Simulation summary

Within r²SCAN, molybdite (MoO3) is found to have a crystal density of 4.60 g/cm³, a ΔE vs. competing phases of 28 meV/atom and a cohesive energy (E_coh) of 5.58 eV/atom. When it is measured, the density is 4.632 g/cm³ and the cohesive energy is 2136 kJ/mol (orthorhombic, atomization energy at 0 K).
Within r²SCAN+rVV10, Ga4SbP3 (P6_3mc) is found to have a crystal density of 4.67 g/cm³, a ΔE vs. competing phases of 53 meV/atom and a cohesive energy (E_coh) of 3.58 eV/atom.
Ga2SiSe4 (I222) was studied in r²SCAN+rVV10, where its crystal density equals 4.44 g/cm³, its ΔE vs. competing phases equals 119 meV/atom and its cohesive energy (E_coh) equals 3.58 eV/atom.
Within LDA, Ni5Zn8 intermetallic (I-43m) is found to have a crystal density of 8.95 g/cm³, a ΔE vs. competing phases of 41 meV/atom and a DOS at EF of 0.50 per eV per atom.
Within r²SCAN+rVV10, BaSc4OsIrIn (Cmcm) (no spin) is found to have a crystal density of 6.89 g/cm³, a cohesive energy (E_coh) of 5.27 eV/atom and a DOS at EF of 0.613 per eV per atom.
tin vanadium oxide (SnV2O7) (Pa-3) was studied in r²SCAN, where its crystal density equals 3.27 g/cm³, its ΔE vs. competing phases equals -2 meV/atom and its cohesive energy (E_coh) equals 5.54 eV/atom.
MnFe5Al6 (Cmmm) was studied in r²SCAN, where its crystal density equals 5.30 g/cm³, its ΔE vs. competing phases equals -9 meV/atom, its cohesive energy (E_coh) equals 4.28 eV/atom and its DOS at EF equals 0.35 per eV per atom.
Within r²SCAN+rVV10, Sc2HTe (P4/nmm) is found to have a crystal density of 4.75 g/cm³, a ΔE vs. competing phases of 153 meV/atom, a cohesive energy (E_coh) of 4.15 eV/atom and a DOS at EF of 0.58 per eV per atom.
Within r²SCAN, lithium strontium antimonide (LiSrSb) (P6_3/mmc) is found to have a crystal density of 4.25 g/cm³, a ΔE vs. competing phases of 7 meV/atom and a cohesive energy (E_coh) of 3.10 eV/atom.
stannite Cu2CdSiTe4 was studied in r²SCAN+rVV10, where its crystal density equals 5.86 g/cm³, its ΔE vs. competing phases equals 8 meV/atom and its cohesive energy (E_coh) equals 3.24 eV/atom. As measured, it has a density of 5.8811 g/cm³ (tetragonal, calculated from X-ray cell).
La3SbTe2 (P-3m1) was studied in r²SCAN+rVV10, where its crystal density equals 6.44 g/cm³, its ΔE vs. competing phases equals 7 meV/atom, its cohesive energy (E_coh) equals 5.18 eV/atom and its DOS at EF equals 0.53 per eV per atom.
PbHf24Si7O64 (P1) was studied in r²SCAN, where its crystal density equals 9.23 g/cm³, its ΔE vs. competing phases equals 68 meV/atom and its cohesive energy (E_coh) equals 7.37 eV/atom.
Within r²SCAN+rVV10, Be3ReO3N2H (Pm) is found to have a crystal density of 6.28 g/cm³, a ΔE vs. competing phases of 22 meV/atom and a cohesive energy (E_coh) of 5.92 eV/atom.
Within r²SCAN, SiC (P2_1) is found to have a crystal density of 3.15 g/cm³, a ΔE vs. competing phases of 66 meV/atom and a cohesive energy (E_coh) of 6.37 eV/atom. In experiments on SiC (phase not stated), the cohesive energy is 295 kcal/mol. In experiments on SiC (α (hexagonal), P63mc), the density is 3.21 g/cm³.
CaLu2ZrTe6 (Fdd2) was studied in r²SCAN+rVV10, where its crystal density equals 6.36 g/cm³, its ΔE vs. competing phases equals 52 meV/atom and its cohesive energy (E_coh) equals 4.67 eV/atom.
GaAlN2 (P3m1) was studied in r²SCAN, where its crystal density equals 4.75 g/cm³ and its cohesive energy (E_coh) equals 5.14 eV/atom.
Within r²SCAN+U, Ni2Al2O2(AsO3)(AsO4) (P2_1/m) is found to have a crystal density of 4.58 g/cm³ and a ΔE vs. competing phases of 81 meV/atom.
Within r²SCAN, barium palladium sulfide (BaPdS) (P2_13) (spin polarisation off) is found to have a crystal density of 6.23 g/cm³ and a cohesive energy (E_coh) of 4.37 eV/atom.
Mg6ThO8 (P4/nmm) was studied in r²SCAN+U, where its crystal density equals 5.31 g/cm³.
rubidium hafnium zirconium nitride (RbHf3ZrN5) (R3m) was studied in r²SCAN, where its crystal density equals 9.71 g/cm³, its ΔE vs. competing phases equals 61 meV/atom, its cohesive energy (E_coh) equals 6.61 eV/atom and its DOS at EF equals 0.17 per eV per atom.
radium germanide (RaGe3) (R-3m) was studied in r²SCAN+rVV10, where its crystal density equals 6.69 g/cm³, its ΔE vs. competing phases equals 99 meV/atom, its cohesive energy (E_coh) equals 3.79 eV/atom and its DOS at EF equals 0.08 per eV per atom.
Within r²SCAN, Fe10Pd17Al3 intermetallic (Cmm2) is found to have a crystal density of 9.70 g/cm³, a ΔE vs. competing phases of 36 meV/atom, a cohesive energy (E_coh) of 4.54 eV/atom and a DOS at EF of 0.53 per eV per atom.
Within r²SCAN, scandium titanium cobalt silicide (ScTiCo2Si2) (P2_1/m) is found to have a crystal density of 5.37 g/cm³, a ΔE vs. competing phases of 9 meV/atom, a cohesive energy (E_coh) of 5.35 eV/atom and a DOS at EF of 0.39 per eV per atom.
cesium tin bromide (CsSnBr3) (Pnma) was studied in r²SCAN+rVV10, where its crystal density equals 4.58 g/cm³ and its cohesive energy (E_coh) equals 3.10 eV/atom.
Sr2SnSiN4 (P21) was studied in r²SCAN, where its crystal density equals 5.27 g/cm³, its ΔE vs. competing phases equals 48 meV/atom and its cohesive energy (E_coh) equals 4.73 eV/atom.
Within r²SCAN, CaZr8Mo4Sn3B20 (P-3m1) is found to have a crystal density of 6.51 g/cm³, a ΔE vs. competing phases of 72 meV/atom, a cohesive energy (E_coh) of 6.44 eV/atom and a DOS at EF of 0.21 per eV per atom.
MgV2Si4O10(OH)F (P-1) was studied in r²SCAN+U, where its crystal density equals 3.10 g/cm³ and its ΔE vs. competing phases equals 7 meV/atom.
Tl2TiO3 (P21) was studied in r²SCAN, where its crystal density equals 7.44 g/cm³ and its cohesive energy (E_coh) equals 4.92 eV/atom.
copper aluminum phosphide (CuAlP4) (P4_1) was studied in r²SCAN+rVV10, where its crystal density equals 3.16 g/cm³, its ΔE vs. competing phases equals 25 meV/atom and its cohesive energy (E_coh) equals 4.00 eV/atom.
Ti5N4 (I4/m) was studied in r²SCAN, where its crystal density equals 5.19 g/cm³, its ΔE vs. competing phases equals 13 meV/atom, its cohesive energy (E_coh) equals 6.54 eV/atom and its DOS at EF equals 0.47 per eV per atom.
m-ZrO2 was studied in r²SCAN, where its crystal density equals 5.78 g/cm³, its ΔE vs. competing phases equals -364 meV/atom and its cohesive energy (E_coh) equals 7.53 eV/atom. As measured, ZrO2 (P21/c) has a density of 5.68 g/cm³ (α, monoclinic, 293 K) and a cohesive energy of 7.59 eV per atom (atomization enthalpy at 298 K, from measured heats, thermochemical cycle).
zirconium niobium carbide (ZrNb2C2) (R-3m) was studied in r²SCAN, where its crystal density equals 7.29 g/cm³, its ΔE vs. competing phases equals 3 meV/atom, its cohesive energy (E_coh) equals 7.51 eV/atom and its DOS at EF equals 0.23 per eV per atom.